Calculated properties

MnRu5Sc4 in P4/mmm, tetragonal was studied in r2SCAN with spin–orbit coupling, where its magnetic anisotropy constant equals 0.30 MJ/m³ and its magnetic anisotropy energy equals 0.30 meV per magnetic atom.